compound	symmetry	case	method	remark	result
SiO2-covered Si(001) (model #2)	-	Si atom (bonded to 3 O at 1.61 to 1.65 Å and 1 Si at 2.49 Å; 1.2 Å from the defect's centre; 5.6 Å into the amorphous SiO2 from the other interface) at an O vacancy (charge 0; 5.2 Å into the amorphous SiO2 from the interface) in a stack	PBEsol ΔSCF on HSE06 geometries	atoms' shifts narrowly missed their lab check; one small model of the interface; the frozen core made Si's shifts 12% too large in test molecules	ΔBE (Si 2p, same atom, with defect minus without) -0.57 eV; Si 2p binding-energy shift excluding final-state screening, vs. the same atom with no defect -0.07 eV; core-hole screening contribution to the Si 2p shift with respect to the same atom in the absence of the defect -0.50 eV
SiO2 on Si3N4	-	Si atom (bonded to 2 O at 1.62 to 1.63 Å, 1 N at 1.73 Å and 1 Si at 2.38 Å; 1.4 Å from the defect's centre; 0.5 Å into the amorphous SiO2 from the interface) at an O vacancy (charge 0; 0.4 Å into the amorphous SiO2 from the interface) in a stack	HSE06 ΔSCF	atoms' shifts narrowly missed their lab check; one small model of the interface; the frozen core made Si's shifts 12% too large in test molecules	ΔBE (Si 2p, same atom, with defect minus without) -0.52 eV
amorphous Al2O3 on amorphous SiO2	-	Si atom (bonded to 4 O at 1.59 to 1.83 Å; 2.3 Å from the defect's centre; 2.2 Å into the amorphous SiO2 from the interface) at an O vacancy (charge +2; 3.1 Å into the amorphous SiO2 from the interface) in a stack	r2SCAN ΔSCF on HSE06 geometries	atoms' shifts narrowly missed their lab check; one small model of the interface; atoms move off their sites; the frozen core made Si's shifts 12% too large in test molecules; not converged with the cell's size	ΔBE (Si 2p, same atom, with defect minus without) 1.79 eV
4H-SiC	P63mc	Be on C's site, 4H polytype, charge +4, on the C site with 4 Si at 1.89 Å, atom: Si with 3 C at 1.82 to 1.89 Å and 1 Be at 2.32 Å, 2.1 Å from the defect	PBEsol ΔSCF on r2SCAN geometries	such values missed their lab check; the frozen core may make Si's shifts 10 to 20% too large	Si 2p BE shift referenced to the same crystallographic site in the pristine host 1.82 eV; Si 2p binding energy minus its site-averaged value in the defect-free lattice 1.84 eV
amorphous SiO2 capped with amorphous Hf0.5Zr0.5O2	-	Si atom (bonded to 4 O at 1.58 to 1.65 Å; 3.3 Å from the defect's centre; 0.7 Å into the amorphous SiO2 from the interface) at interstitial H (charge -1; 0.5 Å into the amorphous SiO2 from the interface) in a stack	PBEsol ΔSCF on HSE06 geometries	atoms' shifts narrowly missed their lab check; one small model of the interface; includes a wider rearrangement of the stack; the frozen core made Si's shifts 12% too large in test molecules	Si 2p BE shift (reference: mean peak position inside the amorphous SiO2, defect absent) -0.69 eV; Si 2p binding energy shift due to initial-state effects, relative to the line averaged over the interior of the amorphous SiO2 before the defect is introduced -0.26 eV; final-state contribution to the Si 2p core-level shift relative to the mean line inside defect-free amorphous SiO2 -0.43 eV
Si4O5N2 layer on the (001) surface of silicon	-	Si atom (bonded to 1 H at 1.47 Å, 2 O at 1.64 to 1.68 Å and 1 N at 1.76 Å; bonded to the added H; 1.7 Å into the amorphous Si4O5N2 from the interface) at an O vacancy with added H (charge 0; spin moment 1 μB; 0.3 Å into the amorphous Si4O5N2 from the interface) in a stack	PBEsol ΔSCF on HSE06 geometries	atoms' shifts narrowly missed their lab check; one small model of the interface; the mean of any spin-split line; the frozen core made Si's shifts 12% too large in test molecules	ΔBE (Si 2p, same atom, with defect minus without) -0.62 eV
SiO2 on Si0.75Ge0.25(001) strained to Si	-	Si atom (bonded to 2 Si at 2.31 to 2.34 Å and 1 Ge at 2.44 Å; 0.0 Å from the defect's centre; 0.7 Å into the Si0.75Ge0.25 from the interface) at a Si dangling bond (backed by two Si and one Ge, a centre of the Pb family) (charge -1; 0.7 Å into the Si0.75Ge0.25 from the interface) in a stack	r2SCAN ΔSCF on HSE06 geometries	atoms' shifts narrowly missed their lab check; one small model of the interface; the alloy is an ordered stand-in; the frozen core made Si's shifts 12% too large in test molecules	Si 2p binding energy shift referenced to the average in the interior of defect-free Si0.75Ge0.25 -1.42 eV
Si3N4 on Si(001)	-	Si atom (bonded to 1 F at 1.65 Å, 1 N at 1.76 Å and 2 Si at 2.35 to 2.42 Å; bonded to the added F; 1.1 Å into the Si from the interface) at an N vacancy with added 2 F (charge +1; 0.2 Å into the Si from the interface) in a stack	HSE06 ΔSCF	atoms' shifts narrowly missed their lab check; one small model of the interface; the frozen core made Si's shifts 12% too large in test molecules	silicon 2p core-electron binding energy relative to its average inside the Si with the defect absent 2.34 eV
SiO2-covered GaN(1-100)	-	Si atom (bonded to 3 O at 1.61 to 1.63 Å and 1 Si at 2.41 Å; 1.2 Å from the defect's centre; 4.6 Å into the amorphous SiO2 from the interface) at an O vacancy (charge 0; 4.3 Å into the amorphous SiO2 from the interface) in a stack	PBEsol ΔSCF on HSE06 geometries	atoms' shifts narrowly missed their lab check; one small model of the interface; the frozen core made Si's shifts 12% too large in test molecules	Si 2p BE shift (reference: mean peak position inside the amorphous SiO2, defect absent) -0.84 eV; Si 2p binding energy shift due to initial-state effects, relative to the line averaged over the interior of the amorphous SiO2 before the defect is introduced -0.35 eV; final-state contribution to the Si 2p core-level shift relative to the mean line inside defect-free amorphous SiO2 -0.49 eV
zinc-blende GaAs	F-43m	Si on As's site next to Sn on Ga's site, charge 0, atom: Si with 3 Ga at 2.38 Å and 1 Sn at 2.53 Å, part of the defect	PBEsol ΔSCF on r2SCAN geometries	such values missed their lab check; one k-point can split like atoms by about 0.3 eV; the frozen core may make Si's shifts 10 to 20% too large; less sure, as charge may have moved towards the hole	Si 2p core-level binding energy shift relative to substitutional Si on the Ga site in charge state +1 -2.18 eV
hexagonal La2O3	-	complex of La-site Y and La-site Si (Y_La–Si_La), charge +1, atom: Si with 4 O at 1.64 to 1.68 Å, part of the defect	HSE06 ΔSCF on r2SCAN geometries	such values missed their lab check; the frozen core may make Si's shifts 10 to 20% too large	Si 2p core-level binding energy shift relative to substitutional Si on the La site in charge state +1 -0.04 eV
HfO2/SiO2 on Si0.75Ge0.25(001) pseudomorphically strained to Si	-	Si atom (bonded to 2 H at 1.48 to 1.49 Å, 1 O at 1.64 Å and 1 Ge at 2.38 Å; bonded to the added H; 0.2 Å into the amorphous SiO2 from the Si0.75Ge0.25/SiO2 interface at the channel's lower face) at interstitial H (charge 0; spin moment 1 μB; 1.4 Å into the amorphous SiO2 from the Si0.75Ge0.25/SiO2 interface at the channel's lower face) in a stack	HSE06 ΔSCF	atoms' shifts narrowly missed their lab check; one small model of the interface; the alloy is an ordered stand-in; the mean of any spin-split line; the frozen core made Si's shifts 12% too large in test molecules	ΔBE (Si 2p, same atom, with defect minus without) 0.19 eV
m-HfO2(001) on a-SiO2	-	Si atom (bonded to 3 O at 1.62 to 1.71 Å and 1 Si at 2.36 Å; 1.4 Å from the defect's centre; 1.5 Å into the amorphous SiO2 from the interface) at an O vacancy (charge 0; 2.0 Å into the amorphous SiO2 from the interface) in a stack	r2SCAN ΔSCF on HSE06 geometries	atoms' shifts narrowly missed their lab check; one small model of the interface; the frozen core made Si's shifts 12% too large in test molecules	ΔBE (Si 2p, same atom, with defect minus without) -1.05 eV
alpha-Al2O3	R-3c	Si on Al's site next to Y on Al's site, charge -1, atom: Si with 3 O at 1.76 Å, part of the defect	HSE06 ΔSCF on r2SCAN geometries	such values missed their lab check; the frozen core may make Si's shifts 10 to 20% too large	Si 2p core-level binding energy shift relative to substitutional Si on the Al site in charge state +1 -3.80 eV
HfO2 on (001) Si with a nitrided SiO2 IL	-	Si atom (bonded to 1 F at 1.60 Å, 1 O at 1.64 Å and 2 Si at 2.35 Å; bonded to the added F; 0.5 Å into the Si from the Si/SiO2 interface at the channel's lower face) at a Si dangling bond (backed by two Si and one O) with added F (charge 0; 0.2 Å into the amorphous SiO2 from the Si/SiO2 interface at the channel's lower face) in a stack	PBEsol ΔSCF on HSE06 geometries	atoms' shifts narrowly missed their lab check; one small model of the interface; the frozen core made Si's shifts 12% too large in test molecules	silicon 2p core-electron binding energy relative to its average inside the Si with the defect absent 1.87 eV; initial-state part of ΔEB(Si 2p) w.r.t. the mean EB of interior sites in the Si with the defect absent 1.13 eV; contribution of final-state effects to ΔEB(Si 2p), measured from the mean EB inside the Si without the defect 0.74 eV
nitrided SiO2 layer on the basal faces of 4H-SiC	-	Si atom (bonded to 4 O at 1.59 to 1.66 Å; 2.4 Å from the defect's centre; 3.1 Å into the amorphous SiO2 from the interface at the C face (000-1) of 4H-SiC) at an O vacancy (charge +1; spin moment 1 μB; 5.4 Å into the amorphous SiO2 from the interface at the C face (000-1) of 4H-SiC) in a stack	HSE06 ΔSCF	atoms' shifts narrowly missed their lab check; one small model of the interface; the mean of any spin-split line; the carrier is trapped on other atoms nearby; the frozen core made Si's shifts 12% too large in test molecules; includes this model's interface dipole	ΔBE(Si 2p) vs. the interior average of defect-free 4H-SiC 2.66 eV
SiO2 on Si0.5Ge0.5(001) strained to Si	-	Si atom (bonded to 2 O at 1.65 to 1.66 Å and 2 Si at 2.30 to 2.32 Å; 2.5 Å from the defect's centre; 0.8 Å into the Si0.5Ge0.5 from the interface) at interstitial H (charge -1; 3.3 Å into the Si0.5Ge0.5 from the interface) in a stack	r2SCAN ΔSCF on HSE06 geometries	atoms' shifts narrowly missed their lab check; one small model of the interface; the alloy is an ordered stand-in; the frozen core made Si's shifts 12% too large in test molecules	ΔBE (Si 2p, same atom, with defect minus without) -0.69 eV
Al2O3 layer on the (001) surface of silicon	-	Si atom (bonded to 1 O at 1.63 Å and 3 Si at 2.35 to 2.43 Å; 3.5 Å from the defect's centre; 0.7 Å into the Si from the interface) at an O vacancy with added 2 H (charge +2; 1.0 Å into the amorphous Al2O3 from the interface) in a stack	HSE06 ΔSCF	atoms' shifts narrowly missed their lab check; one small model of the interface; includes a wider rearrangement of the stack; the passivant doesn't stay bonded at the defect; the frozen core made Si's shifts 12% too large in test molecules	ΔBE (Si 2p, same atom, with defect minus without) -1.55 eV
Si3N4 on polar-face Al0.25Ga0.75N	-	Si atom (bonded to 3 N at 1.79 to 1.86 Å and 1 Ga at 2.47 Å; 1.6 Å from the defect's centre; 0.8 Å into the amorphous Si3N4 from the interface at the N face (000-1) of Al0.25Ga0.75N) at an N vacancy (charge -1; 0.8 Å into the Al0.25Ga0.75N from the interface at the N face (000-1) of Al0.25Ga0.75N) in a stack	r2SCAN ΔSCF on HSE06 geometries	atoms' shifts narrowly missed their lab check; one small model of the interface; the frozen core made Si's shifts 12% too large in test molecules	Si 2p BE shift (reference: mean peak position inside the amorphous Si3N4, defect absent) -1.03 eV
ZrSiO4	I4_1/amd, no. 141	complex of an O vacancy defect and Zr-site La (Vac_O–La_Zr), charge -1, atom: Si with 3 O at 1.67 to 1.69 Å, 1.5 Å from the defect	r2SCAN ΔSCF	such values missed their lab check; the frozen core may make Si's shifts 10 to 20% too large	Si 2p XPS chemical shift relative to the defect-free host -1.57 eV; initial-state contribution to the Si 2p core-level shift relative to the perfect crystal -0.94 eV; ΔEB(Si 2p) due to final-state effects (vs. the pristine host) -0.63 eV
SiO2 on diamond(111)	-	Si atom (bonded to 4 O at 1.60 to 1.61 Å; 1.3 Å into the amorphous SiO2 from the interface) in a stack	r2SCAN ΔSCF on HSE06 geometries	atoms' shifts narrowly missed their lab check; one small model of the interface; the frozen core made Si's shifts 12% too large in test molecules	Si 2p chemical shift from the average binding energy in the bulk-like region of the amorphous SiO2 -1.66 eV
Si3N4 on the polar faces of GaN	-	Si atom (bonded to 4 N at 1.72 to 1.82 Å; 3.0 Å from the defect's centre; 4.1 Å into the amorphous Si3N4 from the interface at the Ga face (0001) of GaN) at an N vacancy (charge +3; 5.1 Å into the amorphous Si3N4 from the interface at the Ga face (0001) of GaN) in a stack	PBEsol ΔSCF on HSE06 geometries	atoms' shifts narrowly missed their lab check; one small model of the interface; includes a wider rearrangement of the stack; a lower structure may be missing; the frozen core made Si's shifts 12% too large in test molecules	Si 2p BE shift (reference: mean peak position inside the amorphous Si3N4, defect absent) 1.22 eV; Si 2p binding energy shift due to initial-state effects, relative to the line averaged over the interior of the amorphous Si3N4 before the defect is introduced 1.30 eV; final-state contribution to the Si 2p core-level shift relative to the mean line inside defect-free amorphous Si3N4 -0.08 eV
amorphous InGaZnO4 capped with amorphous SiO2	-	Si atom (bonded to 4 O at 1.57 to 1.77 Å; 2.8 Å from the defect's centre; 4.6 Å into the amorphous SiO2 from the interface) at an O vacancy (charge +2; 3.2 Å into the amorphous SiO2 from the interface) in a stack	HSE06 ΔSCF	atoms' shifts narrowly missed their lab check; one small model of the interface; includes a wider rearrangement of the stack; atoms move off their sites; the frozen core made Si's shifts 12% too large in test molecules; not converged with the cell's size	Si 2p BE shift (reference: mean peak position inside the amorphous SiO2, defect absent) 1.99 eV
HfO2/SiO2 on Si0.5Ge0.5(001) strained to Si	-	Si atom (bonded to 1 O at 1.70 Å, 1 Si at 2.42 Å and 1 Ge at 2.47 Å; 0.0 Å from the defect's centre; at the Si0.5Ge0.5/SiO2 interface at the channel's lower face) at a Si dangling bond (backed by one Ge, one O and one Si) (charge -1; at the Si0.5Ge0.5/SiO2 interface at the channel's lower face) in a stack	HSE06 ΔSCF	atoms' shifts narrowly missed their lab check; one small model of the interface; the alloy is an ordered stand-in; the frozen core made Si's shifts 12% too large in test molecules	ΔBE (Si 2p, same atom, with defect minus without) -1.50 eV